Task: estimate the PET-OMAD-S (machine-learned potential) result for BiAg3 in Pm-3m, No. 221 (remark: without LO-TO splitting).
Answer: top zone-centre optical mode 126 1/cm

Task: estimate the PET-OMAD-S (machine-learned potential) result for In2B2N3P in Amm2 (remark: doubtful: it relaxed to a cell whose proportions differ from the given one's by over 8%; without LO-TO splitting).
Answer: top zone-centre optical mode 1205 1/cm